{"formula": "trigonal tellurium", "sg": "#152", "case": "neutral monovacancy (VTe), 27-atom supercell, referenced to the pure elements", "xc": "rev-vdW-DF2", "remark": "doubtful: it includes the strain energy of another functional's geometry", "formation energy E_f [eV]": 0.86, "measured": "Te (P3121): vacancy formation energy 0.8 eV (single crystal, approximate, from quenched-in acceptor concentration attributed to vacancies, quenching)"}
{"formula": "Zr3Ge3N8", "sg": "R-3m", "case": "neutral Zr vacancy (6-fold site), 28-atom cell, from the pure elements", "xc": "PBE", "remark": "doubtful: it includes the strain energy of another functional's geometry", "formation energy E_f [eV]": 10.14}